Calculated properties

| compound | method | remark | reaction threshold energy from thermochemistry at 0 K [eV] |
|---|---|---|---|
| gas-phase dissociative attachment (e + RhF2(NH2) → NH2⁻ + RhF2) | r²SCAN-D4//ωB97X-D3(BJ) | not checked against measurements; a ground state's spin is unsure | 1.66 |
| the gas-phase dissociative electron attachment e⁻ + Mn(MeCp)(CO) → Mn(MeCp)⁻ + CO | B2GP-PLYP-D3(BJ)//ωB97X-D3(BJ) | not checked against measurements; spin-contaminated | -0.42 |